When a Zn atom (bonded to 4 O; 2.35 Å from the defect) at an O vacancy with one H 3.9 Å away (charge -1; as H on metal; the missing O was bonded to 4 Zn; the metals nearest to the vacant site are Zn at 1.6 Å, Zn at 1.8 Å, Zn at 1.9 Å, Zn at 2.1 Å and Zn at 2.9 Å) in amorphous Ga-Zn oxide (Ga:Zn = 1:2) is calculated with r2SCAN (remark: not checked against measurements; a learned potential made the glass; it may ionize in a larger cell; metals trap two of the electrons, and in HSE06 such forms are almost never as stable as charge +1; without the cell's charged background, about 0.2 eV higher per unit of positive charge; with the core hole its sign may differ), the initial-state Zn 1s binding-energy shift (relative to its element's mean in the defect-free film) is -0.12 eV and the initial-state Zn 1s binding-energy shift (relative to the same atom without the defect) is -0.12 eV.
We ran r2SCAN on a Zn atom (bonded to 4 O; 3.57 Å from the defect) at interstitial H (charge -1; as H on metal; nearest metals Zn at 1.8 Å, In at 2.0 Å, Zn at 2.0 Å, Ga at 3.1 Å and Zn at 3.6 Å) in amorphous indium gallium zinc oxide with an atomic ratio of In:Ga:Zn = 1:3:2 (remark: not checked against measurements; a learned potential made the glass; usually not the lowest form at this charge; includes a lasting rearrangement of the glass; without the cell's charged background, about 0.2 eV higher per unit of positive charge; with the core hole its sign may differ) and found that its initial-state Zn 1s binding-energy shift (relative to its element's mean in the defect-free film) is -0.37 eV and its initial-state Zn 1s binding-energy shift (relative to the same atom without the defect) is 0.03 eV.
When a Zn atom (bonded to 4 O; 3.65 Å from the defect) at interstitial H (charge -1; as H on metal; nearest metals Zn at 1.6 Å, Zn at 1.8 Å, Ga at 2.9 Å, Zn at 3.2 Å and Zn at 3.3 Å) in amorphous ternary oxide containing gallium and zinc in a mole ratio of 1 to 1 is calculated with r2SCAN (remark: not checked against measurements; a learned potential made the glass; usually not the lowest form at this charge; without the cell's charged background, about 0.2 eV higher per unit of positive charge; with the core hole its sign may differ), the initial-state Zn 1s binding-energy shift (relative to its element's mean in the defect-free film) is -0.12 eV and the initial-state Zn 1s binding-energy shift (relative to the same atom without the defect) is 0.08 eV.
When a Zn atom (bonded to 4 O; 3.35 Å from the defect) at an O vacancy with one H 2.5 Å away (charge -1; as H on metal; the missing O was bonded to 1 Ga and 2 Zn; the metals nearest to the vacant site are Zn at 1.3 Å, Ga at 1.7 Å, Ga at 2.8 Å, Zn at 2.9 Å and Zn at 3.4 Å) in amorphous indium gallium zinc oxide with an atomic ratio of In:Ga:Zn = 1:3:6 is calculated with r2SCAN (remark: not checked against measurements; a learned potential made the glass; metals trap two of the electrons, and in HSE06 such forms are almost never as stable as charge +1; without the cell's charged background, about 0.2 eV higher per unit of positive charge; with the core hole its sign may differ), the initial-state Zn 1s binding-energy shift (relative to its element's mean in the defect-free film) is -0.16 eV and the initial-state Zn 1s binding-energy shift (relative to the same atom without the defect) is -0.45 eV.
We ran r2SCAN on a Zn atom (bonded to 3 O; to 4 O without the defect; 1.81 Å from the defect) at an O vacancy (charge 0; the missing O was bonded to 2 Ga and 2 Zn; nearest metals Ga at 1.3 Å, Zn at 1.8 Å, Zn at 2.0 Å, Ga at 2.4 Å and Ga at 3.2 Å) in amorphous indium gallium zinc oxide with an atomic ratio of In:Ga:Zn = 1:2:1 (remark: not checked against measurements; a learned potential made the glass; includes a lasting rearrangement of the glass; with the core hole its sign may differ) and found that its initial-state Zn 1s binding-energy shift (relative to its element's mean in the defect-free film) is 0.96 eV and its initial-state Zn 1s binding-energy shift (relative to the same atom without the defect) is 0.53 eV.
We ran r2SCAN on a Zn atom (bonded to 4 O; 3.77 Å from the defect) at interstitial H (charge -1; as H on metal; nearest metals In at 2.0 Å, In at 2.0 Å, Zn at 2.6 Å, Zn at 3.0 Å and Ga at 3.2 Å) in amorphous In-Ga-Zn oxide (In:Ga:Zn = 5:1:3) (remark: not checked against measurements; a learned potential made the glass; usually not the lowest form at this charge; without the cell's charged background, about 0.2 eV higher per unit of positive charge; with the core hole its sign may differ) and found that its initial-state Zn 1s binding-energy shift (relative to its element's mean in the defect-free film) is -0.08 eV and its initial-state Zn 1s binding-energy shift (relative to the same atom without the defect) is -0.01 eV.
When a Zn atom (bonded to 4 O; 3.97 Å from the defect) at interstitial H (charge -1; as a hydroxyl; nearest metals Zn at 2.5 Å, Ga at 2.5 Å, Zn at 2.6 Å, Ga at 2.7 Å and Zn at 2.8 Å) in amorphous indium gallium zinc oxide with an atomic ratio of In:Ga:Zn = 1:1:2 is calculated with r2SCAN (remark: not checked against measurements; a learned potential made the glass; metals trap two of the electrons, and in HSE06 such forms are almost never as stable as charge +1; includes a lasting rearrangement of the glass; without the cell's charged background, about 0.2 eV higher per unit of positive charge; with the core hole its sign may differ), the initial-state Zn 1s binding-energy shift (relative to its element's mean in the defect-free film) is -0.01 eV and the initial-state Zn 1s binding-energy shift (relative to the same atom without the defect) is 0.10 eV.
We ran r2SCAN on a Zn atom (bonded to 5 O; 2.50 Å from the defect) at interstitial H (charge -1; as a hydroxyl; nearest metals Zn at 2.3 Å, Zn at 2.5 Å, Zn at 2.7 Å, In at 2.7 Å and In at 2.7 Å) in amorphous ternary oxide containing indium and zinc in a mole ratio of 1 to 3 (remark: not checked against measurements; a learned potential made the glass; it may ionize in a larger cell; metals trap two of the electrons, and in HSE06 such forms are almost never as stable as charge +1; without the cell's charged background, about 0.2 eV higher per unit of positive charge; with the core hole its sign may differ) and found that its initial-state Zn 1s binding-energy shift (relative to its element's mean in the defect-free film) is 0.02 eV and its initial-state Zn 1s binding-energy shift (relative to the same atom without the defect) is -0.01 eV.
We ran r2SCAN on a Zn atom (neighbours O at 1.91, 1.96 and 2.11 Å; H at 1.56 Å; nearest metal Ga at 2.88 Å; 1.56 Å from the defect) at an O vacancy holding one H (charge -1; as H on metal; the missing O was bonded to 1 In, 1 Ga and 1 Zn; nearest metals Ga at 1.6 Å, In at 1.9 Å, Zn at 1.9 Å, Ga at 3.2 Å and In at 3.5 Å) in amorphous InGaZnO4 (cooled at 3 K/ps) (remark: not checked against measurements; a learned potential made the glass; metals trap two of the electrons, and in HSE06 such forms are almost never as stable as charge +1; includes a lasting rearrangement of the glass; without the cell's charged background, about 0.2 eV higher per unit of positive charge; with the core hole its sign may differ) and found that its initial-state Zn 1s binding-energy shift (relative to its element's mean in the defect-free film) is 0.54 eV and its initial-state Zn 1s binding-energy shift (relative to the same atom without the defect) is 0.46 eV.
When a Zn atom (bonded to 4 O; 3.72 Å from the defect) at an O vacancy (charge +2; the missing O was bonded to 4 In; nearest metals In at 1.7 Å, In at 2.5 Å, In at 2.7 Å, In at 2.7 Å and Zn at 3.5 Å) in amorphous In-Zn oxide (In:Zn = 1:1) is calculated with r2SCAN (remark: not checked against measurements; a learned potential made the glass; the structure isn't a minimum in HSE06; without the cell's charged background, about 0.2 eV higher per unit of positive charge; with the core hole its sign may differ), the initial-state Zn 1s binding-energy shift (relative to its element's mean in the defect-free film) is 0.03 eV and the initial-state Zn 1s binding-energy shift (relative to the same atom without the defect) is -0.04 eV.
When a Zn atom (bonded to 4 O; 3.37 Å from the defect) at an O vacancy with one H 2.6 Å away (charge -1; as H on metal; the missing O was bonded to 2 In and 2 Zn; the metals nearest to the vacant site are In at 1.6 Å, In at 1.9 Å, Zn at 2.6 Å, Zn at 2.7 Å and Zn at 2.9 Å) in amorphous indium gallium zinc oxide with an atomic ratio of In:Ga:Zn = 5:1:6 is calculated with r2SCAN (remark: not checked against measurements; a learned potential made the glass; it may ionize in a larger cell; metals trap two of the electrons, and in HSE06 such forms are almost never as stable as charge +1; without the cell's charged background, about 0.2 eV higher per unit of positive charge; with the core hole its sign may differ), the initial-state Zn 1s binding-energy shift (relative to its element's mean in the defect-free film) is -0.27 eV and the initial-state Zn 1s binding-energy shift (relative to the same atom without the defect) is -0.24 eV.
When a Zn atom (bonded to 4 O; 3.73 Å from the defect) at an O vacancy (charge 0; the missing O was bonded to 1 In and 3 Zn; nearest metals In at 2.1 Å, Zn at 2.2 Å, Zn at 2.5 Å, Zn at 2.7 Å and Zn at 3.1 Å) in amorphous ternary oxide containing indium and zinc in a mole ratio of 1 to 5 is calculated with r2SCAN (remark: not checked against measurements; a learned potential made the glass; it may ionize in a larger cell; with the core hole its sign may differ), the initial-state Zn 1s binding-energy shift (relative to its element's mean in the defect-free film) is 0.18 eV and the initial-state Zn 1s binding-energy shift (relative to the same atom without the defect) is 0.07 eV.
We ran r2SCAN on a Zn atom (bonded to 5 O; to 4 O without the defect; 3.13 Å from the defect) at interstitial H (charge -1; as a hydroxyl; nearest metals Zn at 2.4 Å, Zn at 2.6 Å, In at 2.7 Å, In at 2.8 Å and In at 2.8 Å) in amorphous ternary oxide containing indium and zinc in a mole ratio of 2 to 1 (remark: not checked against measurements; a learned potential made the glass; it may ionize in a larger cell; metals trap two of the electrons, and in HSE06 such forms are almost never as stable as charge +1; without the cell's charged background, about 0.2 eV higher per unit of positive charge; with the core hole its sign may differ) and found that its initial-state Zn 1s binding-energy shift (relative to its element's mean in the defect-free film) is 0.03 eV and its initial-state Zn 1s binding-energy shift (relative to the same atom without the defect) is -0.50 eV.
When a Zn atom (bonded to 4 O; 3.49 Å from the defect) at interstitial H (charge -1; as a hydroxyl; nearest metals Ga at 2.5 Å, In at 2.7 Å, Ga at 2.9 Å, In at 2.9 Å and Ga at 3.1 Å) in amorphous indium gallium zinc oxide with an atomic ratio of In:Ga:Zn = 2:3:1 is calculated with r2SCAN (remark: not checked against measurements; a learned potential made the glass; metals trap two of the electrons, and in HSE06 such forms are almost never as stable as charge +1; without the cell's charged background, about 0.2 eV higher per unit of positive charge; with the core hole its sign may differ), the initial-state Zn 1s binding-energy shift (relative to its element's mean in the defect-free film) is -0.30 eV and the initial-state Zn 1s binding-energy shift (relative to the same atom without the defect) is -0.07 eV.
We ran r2SCAN on a Zn atom (bonded to 4 O; 3.72 Å from the defect) at an O vacancy holding two H (charge +2; as one H on metal and a hydroxyl; the missing O was bonded to 3 Ga; nearest metals Ga at 1.8 Å, Ga at 2.0 Å, Ga at 2.2 Å, Ga at 3.1 Å and Zn at 3.6 Å) in amorphous ternary oxide containing gallium and zinc in a mole ratio of 5 to 1 (remark: not checked against measurements; a learned potential made the glass; without the cell's charged background, about 0.2 eV higher per unit of positive charge; with the core hole its sign may differ) and found that its initial-state Zn 1s binding-energy shift (relative to its element's mean in the defect-free film) is 0.04 eV and its initial-state Zn 1s binding-energy shift (relative to the same atom without the defect) is 0.35 eV.
We ran r2SCAN on a Zn atom (bonded to 4 O; 3.29 Å from the defect) at an O vacancy with one H 3.8 Å away (charge -1; as H on metal; the missing O was bonded to 1 In, 1 Ga and 2 Zn; the metals nearest to the vacant site are Zn at 1.6 Å, In at 1.6 Å, Zn at 2.1 Å, Zn at 2.4 Å and Ga at 2.9 Å) in amorphous indium gallium zinc oxide with an atomic ratio of In:Ga:Zn = 1:1:4 (remark: not checked against measurements; a learned potential made the glass; it may ionize in a larger cell; metals trap two of the electrons, and in HSE06 such forms are almost never as stable as charge +1; without the cell's charged background, about 0.2 eV higher per unit of positive charge; with the core hole its sign may differ) and found that its initial-state Zn 1s binding-energy shift (relative to its element's mean in the defect-free film) is -0.36 eV and its initial-state Zn 1s binding-energy shift (relative to the same atom without the defect) is -0.04 eV.
We ran r2SCAN on a Zn atom (neighbours O at 1.87, 1.91, 2.07, 2.15 and 2.46 Å; nearest metal Ga at 2.72 Å; 2.26 Å from the defect) at interstitial H (charge +1; as a hydroxyl; nearest metals Zn at 2.3 Å, Zn at 2.3 Å, Zn at 2.5 Å, Zn at 2.6 Å and Zn at 2.6 Å) in amorphous ternary oxide containing gallium and zinc in a mole ratio of 1 to 5 (remark: not checked against measurements; a learned potential made the glass; without the cell's charged background, about 0.2 eV higher per unit of positive charge; with the core hole its sign may differ) and found that its initial-state Zn 1s binding-energy shift (relative to its element's mean in the defect-free film) is 0.05 eV and its initial-state Zn 1s binding-energy shift (relative to the same atom without the defect) is 0.44 eV.
When a Zn atom (bonded to 4 O; 3.20 Å from the defect) at interstitial H (charge -1; as H on metal; nearest metals Ga at 1.6 Å, In at 2.9 Å, In at 3.1 Å, Zn at 3.2 Å and In at 3.3 Å) in amorphous indium gallium zinc oxide with an atomic ratio of In:Ga:Zn = 10:1:1 is calculated with r2SCAN (remark: not checked against measurements; a learned potential made the glass; the structure isn't a minimum in HSE06; usually not the lowest form at this charge; without the cell's charged background, about 0.2 eV higher per unit of positive charge; with the core hole its sign may differ), the initial-state Zn 1s binding-energy shift (relative to its element's mean in the defect-free film) is -0.04 eV and the initial-state Zn 1s binding-energy shift (relative to the same atom without the defect) is -0.08 eV.
When a Zn atom (bonded to 4 O; 3.44 Å from the defect) at an O vacancy holding one H (charge -1; as H on metal; the missing O was bonded to 3 Ga; nearest metals Ga at 1.5 Å, Ga at 2.0 Å, Zn at 2.7 Å, Ga at 2.8 Å and Zn at 3.4 Å) in amorphous Ga-Zn oxide (Ga:Zn = 2:1) is calculated with r2SCAN (remark: not checked against measurements; a learned potential made the glass; metals trap two of the electrons; without the cell's charged background, about 0.2 eV higher per unit of positive charge; with the core hole its sign may differ), the initial-state Zn 1s binding-energy shift (relative to its element's mean in the defect-free film) is -0.42 eV and the initial-state Zn 1s binding-energy shift (relative to the same atom without the defect) is -0.09 eV.
When a Zn atom (bonded to 4 O; 3.71 Å from the defect) at an O vacancy holding one H (charge +1; as H on metal; the missing O was bonded to 4 Zn; nearest metals Zn at 1.9 Å, Zn at 1.9 Å, Zn at 2.0 Å, Zn at 2.5 Å and Zn at 3.5 Å) in amorphous ternary oxide containing indium and zinc in a mole ratio of 1 to 2 is calculated with r2SCAN (remark: not checked against measurements; a learned potential made the glass; without the cell's charged background, about 0.2 eV higher per unit of positive charge; with the core hole its sign may differ), the initial-state Zn 1s binding-energy shift (relative to its element's mean in the defect-free film) is 0.48 eV and the initial-state Zn 1s binding-energy shift (relative to the same atom without the defect) is 0.10 eV.
When a Zn atom (neighbours O at 1.95, 1.96 and 2.00 Å; H at 1.66 Å; nearest metal Zn at 2.76 Å; 1.66 Å from the defect) at an O vacancy holding one H (charge +1; as H on metal; the missing O was bonded to 1 Ga and 3 Zn; nearest metals Zn at 1.8 Å, Zn at 2.0 Å, Zn at 2.3 Å, Ga at 2.9 Å and Zn at 3.4 Å) in amorphous indium gallium zinc oxide with an atomic ratio of In:Ga:Zn = 2:1:3 is calculated with r2SCAN (remark: not checked against measurements; a learned potential made the glass; without the cell's charged background, about 0.2 eV higher per unit of positive charge; with the core hole its sign may differ), the initial-state Zn 1s binding-energy shift (relative to its element's mean in the defect-free film) is 0.18 eV and the initial-state Zn 1s binding-energy shift (relative to the same atom without the defect) is 0.53 eV.